Computed values

According to r2SCAN+SOC, rock-salt YS has an average DOS within approximately ±0.2 eV of the Fermi level of 0.424 states/eV per atom.
According to PBEsol, monoclinic Ca2MnS3 (space group C2/m, monoclinic) (at 4 GPa) has a longest Ca–neighbour distance in the first coordination sphere of 2.740 Å and a volumetric strain of -5.138 %.
According to r2SCAN, tetragonal V4Nb5 (space group I4/mmm, tetragonal) has an average DOS within approximately ±0.2 eV of the Fermi level of 1.466 states/eV per atom.
According to PBEsol, trigonal Sb3GaN4 (space group P3m1, trigonal) (on the lattice of In3GaN4) has a calculated VBM–CBM gap of 0.00 eV.